Computed values

* H-covered GaN(10-10) at a coverage of 18.3 H atoms/nm², starting from the clean surface, reaction H(g) → H(surface), cell area 0.99 nm²: HSE06//r²SCAN+rVV10 (remark: not checked against measurements; a rebuilt layer, which a real surface needn't reach) mean ΔE_rxn from zero up to this coverage -2.84 eV
* Si(110), with one H on each top Si atom, after adsorbing 3.2 HCl per nm², reaction HCl(g) → HCl(surface, split or whole), 1.25 nm² cell: rev-vdW-DF2//r²SCAN+rVV10 (remark: r2SCAN+rVV10 missed its lab check on metals; a rebuilt layer, which a real surface needn't reach) incremental reaction energy, averaged from 2.4 per nm² up to this coverage -0.61 eV